amorphous InGaZnO₄ cooled from the melt at 270 K/ps, O atom (neighbours Zn at 1.91 Å (which has 3 O), In at 2.00 Å (4 O), In at 2.13 Å (5 O); 2.77 Å from the defect) at an O vacancy holding one H (charge +1; as H on metal; the missing O was bonded to 1 In, 1 Ga and 2 Zn; nearest metals Ga at 1.9 Å, Zn at 2.4 Å, Zn at 2.5 Å, In at 2.8 Å and Ga at 3.3 Å) by r²SCAN (remark: not checked against measurements; a learned potential made the glass; without the cell's charged background, about 0.2 eV higher per unit of positive charge; with the core hole its sign may differ) -> ΔEB(O 1s, initial state) with respect to the pristine-film O average 0.15 eV, O 1s BE shift (initial state only, same atom, defective minus pristine) 0.82 eV